First-principles data

tetragonal ordered CdS0.8Te0.2 in I-4m2 by HSE06 hybrid DFT => calculated widest gap near the Fermi level 1.319 eV, calculated gap between filled and empty levels 1.319 eV; vs observed: CdS0.8Te0.2 (alloy): optical gap = 2.0 eV (film, direct allowed transition, Tauc plot)
triclinic Mo2TlO2Cl7 in P-1, neutral Mo interstitial, 24 atoms per supercell by CAM-B3LYP (remark: doubtful) => calculated widest gap near the Fermi level 3.881 eV, calculated gap between filled and empty levels 3.881 eV, net spin moment of the cell 4 μB, largest spin moment on one atom 2.352 μB
La2Zr2GeO9 in C2/m, neutral Zr-on-La antisite (14-fold site), 28-atom cell by HSE06 hybrid DFT => calculated widest gap near the Fermi level 4.576 eV, calculated gap between filled and empty levels 0.000 eV
monoclinic PtSnTiS6 in Cm by rVV10 => calculated widest gap near the Fermi level 0.677 eV, calculated gap between filled and empty levels 0.677 eV